Compound; Symmetry; Theory; Result
La3O7Pt; Cmcm; r²SCAN; "electrons per atom (filled shells, O 2p) 4.7; band centre from the Fermi level (filled shells, O 2p) -2.27 eV"
CsPaMoO6; Imma; HSE06; "computed least direct gap 2.67 eV; computed band gap with spin-orbit coupling 2.51 eV; computed least direct gap with spin-orbit coupling 2.51 eV"
CuAu-ordered GaAlN2; P-4m2; r²SCAN; "field gradient Vzz (Ga) -1.01 ×10²¹ V/m²; field gradient's asymmetry (Ga) 0.00; quadrupole coupling size (Ga) 4.17 MHz; highest NQR line (Ga) 2.09 MHz; field gradient Vzz (Al) 0.45 ×10²¹ V/m²; field gradient's asymmetry (Al) 0.00"
Ir5In2B4; Cm; r²SCAN; "elastic constant (C11) 400 GPa; elastic constant (C12) 133 GPa; elastic constant (C13) 140 GPa; elastic constant (C22) 286 GPa; elastic constant (C23) 159 GPa; elastic constant (C33) 395 GPa"
Be(NO3)2·4H2O; I-42d; r²SCAN+rVV10; "nearest neighbours (H–O) 0.98 Å; nearest neighbours (N–O) 1.24 Å; nearest neighbours (Be–O) 1.61 Å"
Al3Ba4Zn2; C2/m; r²SCAN; elastic constant (C46) -1.5 GPa
CrCl3·6H2O; R-3c; r²SCAN+U+rVV10; "quadrupole coupling size (O) 9.07 MHz; highest NQR line (O) 2.61 MHz; field gradient Vzz (Cl) -4.91 ×10²¹ V/m²; field gradient's asymmetry (Cl) 0.46; quadrupole coupling size (Cl) 9.70 MHz; highest NQR line (Cl) 5.01 MHz"
B3BiNiO7; Aem2; r²SCAN+U; mean spins with what they induce (Ni) 2 μB
Ga2GeSiY2; Amm2; r²SCAN; "nearest neighbours (Ga–Si) 2.69 Å; nearest neighbours (Ga–Ge) 2.76 Å; nearest neighbours (Y–Si) 2.94 Å; nearest neighbours (Y–Ge) 2.95 Å"
Ba4BiSe2; I4_1/amd; r²SCAN+rVV10; "resistivity times mean free path along worst axis 106 ×10⁻¹⁶ Ω m²; spin polarisation of current 54 %"
Al4NiZn; I4_1/amd; r²SCAN; "colour CIELAB (L*) 70; colour CIELAB (a*) -3; colour CIELAB (b*) -22; colour CIELAB (C*) 23"
C15H8ClFO2; P-1; r²SCAN+rVV10; "electrons per atom (filled shells, C 2p) 2.7; band centre from the valence band top (filled shells, C 2p) -5.02 eV; electrons per atom (filled shells, H 1s) 0.7; band centre from the valence band top (filled shells, H 1s) -5.84 eV; electrons per atom (filled shells, O 2p) 4.5; band centre from the valence band top (filled shells, O 2p) -4.31 eV"